Calculated properties

## Li2MgIn (Fm-3m), (110) surface, 7.0 Å film
r²SCAN results
computed bandgap energy: 0.00 eV

## MnNi3Te4 (P-43m)
GGA-PBEsol results
remark: not the ground state
computed bandgap energy: 0.00 eV

## tetragonal AlNaI₄ (1 0 0) surface (I4̄, No. 82), film thickness 7.1 Å
HISS+SOC results
computed bandgap energy: 5.35 eV

## orthorhombic Rh₂Sb (Pnma, No. 62)
HSE results
computed bandgap energy: 0.00 eV

## tetragonal PdNbHf (1 0 0) surface (P4/nmm, No. 129), film thickness 5.1 Å
BEEF-vdW results
computed bandgap energy: 0.00 eV

## GeTe2, (001) film, about 12 Å thick
HSE results
computed bandgap energy: 0.76 eV

## tetragonal InV₂ (1 1 0) surface (I4/mmm, No. 139), film thickness 8.9 Å
GGA-PBEsol results
computed bandgap energy: 0.00 eV

## monoclinic Zn₂CaRb₂S₄ (C2/m, No. 12)
HSE results
computed bandgap energy: 3.45 eV